First-principles data

hexagonal MoZn3 (P6_3/mmc), (0001) surface plane, film thickness 11.1 Å; r2SCAN+D3(BJ)-ATM; surface energy: 2.06 J/m²